DFT results

Compound  Case  Functional  Remark  (+1/0) charge transition level above the VBM of Al₀.₂₅Ga₀.₇₅N [eV]
nitrogen dangling bond with two Si neighbours and one Ga neighbour plus an added H atom, near the interface of Si₃N₄ grown on the polar faces of Al₀.₂₅Ga₀.₇₅N  Al₀.₂₅Ga₀.₇₅N(0001) metal face/a-Si₃N₄ interface 1, 1.4 Å into the Si₃N₄  HISS  one site in one model; a metastable level in HSE06; a lower structure may be missing; the defect moves or rebonds away from this site; the carrier is trapped on other atoms nearby; the same calculation in HSE06 missed its lab check  1.27